r²SCAN-D4/SMD//B3LYP-D4 with 12 explicit outer waters gives the conversion of aqueous [Bi(C2H3O2)(H2O)6]²⁺ to [Bi(C2H3O2)(OH)(H2O)4]⁺ and H⁺ accompanied by loss of one H2O (ligand, in any protonation state: acetate) (remark: the same calculation in ωB97M-V/SMD missed its lab check; the method's mean absolute error on like measurements is 2.6 log units; a structure keeps a stray imaginary mode) a pKa at 25 °C of 0.5.
PBE0-D3(BJ)/SMD//B3LYP-D4 with 12 explicit outer waters predicts that the aqueous-phase conversion of [Pb(C6H5O2)(H2O)2]⁺ to [Pb(C6H4O2)(H2O)2] with release of H⁺ (ligand, in any protonation state: catecholate) (remark: the same calculation in ωB97M-V/SMD missed its lab check; the method's mean absolute error on like measurements is 2.2 log units) has a pKa at 25 °C of 2.5.
ωB97M-V/SMD//B3LYP-D4 with no outer waters and a literature proton hydration energy predicts that the ionization of [Mg(C2H6O7P2)(H2O)4] in water to its conjugate base [Mg(C2H5O7P2)(H2O)4]⁻ and H⁺ (ligand, in any protonation state: 1-hydroxyethane-1,1-diphosphonate) (remark: this method missed its lab check; the method's mean absolute error on like measurements is 4.1 log units) has a pKa at 25 °C of 5.2 and a standard Gibbs energy of reaction at 25 °C of 29.5 kJ/mol.
DLPNO-CCSD(T)/CBS//B3LYP-D4 plus ωB97M-V/SMD solvation with no outer waters and a literature proton hydration energy gives the aqueous equilibrium [TaO(H3SiO4)(OH)3(H2O)]⁻ ⇌ [TaO(H2SiO4)(OH)3(H2O)]²⁻ + H⁺ (ligand, in any protonation state: silicate) (remark: the same calculation in ωB97M-V/SMD missed its lab check; the method's mean absolute error on like measurements is 4.4 log units) a pKa at 25 °C of 15.4.
PBE0-D3(BJ)/SMD//B3LYP-D4 with no outer waters and a literature proton hydration energy predicts that the aqueous equilibrium [Mg(C5H7O2)(H2O)4]⁺ ⇌ [Mg(C5H7O2)(OH)(H2O)3] + H⁺ (ligand, in any protonation state: acetylacetonate) (remark: the same calculation in ωB97M-V/SMD missed its lab check; the method's mean absolute error on like measurements is 4.1 log units) has a pKa at 25 °C of 15.5.
LC-ωPBE-D3(BJ)/SMD//B3LYP-D4 with no outer waters and a literature proton hydration energy predicts that the formation of [Hg(C2H3N3)(OH)(H2O)]⁺(aq) from [Hg(C2H3N3)(H2O)5]²⁺(aq) with release of H⁺ and 3 H2O into solution (ligand, in any protonation state: 1,2,4-triazole) (remark: the same calculation in ωB97M-V/SMD missed its lab check; the method's mean absolute error on like measurements is 4.1 log units) has a pKa at 25 °C of -5.7.
LC-ωPBE-D3(BJ)/SMD//B3LYP-D4 with no outer waters and a literature proton hydration energy gives the ionization of [As(C4H4O6)(OH)] in water to its conjugate base [As(C4H3O6)(OH)]⁻ and H⁺ (ligand, in any protonation state: L-tartrate) (remark: the same calculation in ωB97M-V/SMD missed its lab check; the method's mean absolute error on like measurements is 4.1 log units) a pKa at 25 °C of 3.7.
r²SCAN-D4/SMD//B3LYP-D4 with 12 explicit outer waters gives the aqueous-phase conversion of [ScCl2(H2O)5]⁺ to [ScCl2(OH)(H2O)3] with release of H2O and H⁺ (remark: the same calculation in ωB97M-V/SMD missed its lab check; the method's mean absolute error on like measurements is 2.6 log units; a species may have a lower form) a pKa at 25 °C of 3.1.
r²SCAN-D4/SMD//B3LYP-D4 with 12 explicit outer waters gives the reaction [La(C3H3O4)(H2O)8]²⁺ ⇌ [La(C3H2O4)(H2O)8]⁺ + H⁺ in aqueous solution (ligand, in any protonation state: malonate) (remark: the same calculation in ωB97M-V/SMD missed its lab check; the method's mean absolute error on like measurements is 2.6 log units) a pKa at 25 °C of -2.7.
PBE0-D3(BJ)/SMD//B3LYP-D4 with 12 explicit outer waters gives the aqueous equilibrium [Mn(C6H6O7)(H2O)3] + H2O ⇌ [Mn(C6H5O7)(H2O)4]⁻ + H⁺ (ligand, in any protonation state: citrate) (remark: the same calculation in ωB97M-V/SMD missed its lab check; the method's mean absolute error on like measurements is 2.2 log units) a pKa at 25 °C of 3.2.
ωB97M-V/C-PCM//B3LYP-D4 with no outer waters and a literature proton hydration energy predicts that the aqueous-phase conversion of [Pt(C3H3O4)(H2O)3]⁺ to [Pt(C3H2O4)(H2O)2] with release of H2O and H⁺ (ligand, in any protonation state: malonate) (remark: the same calculation in ωB97M-V/SMD missed its lab check; a structure keeps a stray imaginary mode) has a pKa at 25 °C of -7.4.
r²SCAN-D4/SMD//B3LYP-D4 with no outer waters and a literature proton hydration energy predicts that the aqueous equilibrium [Hg(C6H5N3)(H2O)5]²⁺ ⇌ [Hg(C6H5N3)(OH)(H2O)2]⁺ + 2 H2O + H⁺ (ligand, in any protonation state: benzotriazole) (remark: the same calculation in ωB97M-V/SMD missed its lab check; the method's mean absolute error on like measurements is 4.0 log units) has a pKa at 25 °C of -3.5.